DFT results

Fr<sub>3</sub>NaCd<sub>2</sub>F<sub>9</sub> (P-3m1) by DFT-r2SCAN -> formation energy from the elements -2.58 eV per atom
C<sub>6</sub>H<sub>10</sub>Cl<sub>6</sub>N<sub>4</sub>Sn (P2<sub>1</sub>/c) by r2SCAN+rVV10 -> conduction-band effective mass along b 0.66 m_e, electron mass parallel to the c-axis 1.9 m_e, electron effective mass m* parallel to the reciprocal axis a* 12 m_e
La<sub>2</sub>Ir<sub>9</sub>B<sub>6</sub> (P6/mmm) by DFT-r2SCAN -> interband part of Im ε(ω) at a photon energy of 0.5 eV 18, interband part of Im ε(ω) at a photon energy of 0.75 eV 14, interband part of Im ε(ω) at a photon energy of 1 eV 16, interband part of Im ε(ω) at a photon energy of 1.25 eV 23, interband part of Im ε(ω) at a photon energy of 1.5 eV 17, interband part of Im ε(ω) at a photon energy of 2 eV 12
Sr<sub>3</sub>Al<sub>2</sub>As<sub>4</sub> (C2/c) by r2SCAN+rVV10 -> ratio of bulk to shear moduli (K/G) 1.67, longitudinal sound velocity v<sub>L</sub> 4.65 km s⁻¹, v<sub>t</sub> 2.68 km s⁻¹, mean sound speed 2.98 km s⁻¹, Debye temp. 297 K, glass limit of κ<sub>lat</sub> 0.62 W m⁻¹ K⁻¹
K2LiAlBi2 (Ibam) by r2SCAN+rVV10 -> B<sub>0</sub> 22 GPa
RbSrBeCl5 (C2/c) by DFT-HSE06 -> calculated smallest direct band-gap energy E<sub>g</sub>,dir 6.81 eV, calculated fundamental gap including spin–orbit effects 6.77 eV
Mg<sub>4</sub>Pd<sub>2</sub>Cu (R-3m) by DFT-r2SCAN -> CIELAB lightness L* 90, CIELAB a* 0.00, CIELAB b* (+ yellow, − blue) 14, CIELAB chroma 14
BaMg<sub>2</sub>Bi<sub>2</sub> (Fddd) by r2SCAN+rVV10 -> valence-band separation E<sub>v1</sub> − E<sub>v2</sub> 0.08 eV
BaLaMg<sub>2</sub>Ru (P4/mmm) by DFT-r2SCAN -> formation energy from the elements -0.14 eV per atom
Mg<sub>2</sub>PdZn<sub>5</sub> (I4/mmm) by DFT-r2SCAN -> formation energy from the elements -0.20 eV per atom
Hf<sub>3</sub>Pt<sub>2</sub>Al<sub>4</sub> (C2/m) by DFT-r2SCAN -> reflectance at 450 nm 47 %, reflectance at 550 nm 50 %, reflectance at 633 nm 51 %, reflectance at 650 nm 51 %
FrPbF<sub>3</sub> (R3c) by r2SCAN + spin-orbit coupling -> spin splitting of the valence band 30 meV, α (VB spin splitting) 0.45 eV Å, spin-orbit-induced spin splitting in the conduction band 230 meV, conduction-band spin-splitting coefficient α 1.4 eV Å